First-principles data

Within r2SCAN, ScCo2Sn in P4/mmm is found to have a bulk modulus B of 135 GPa.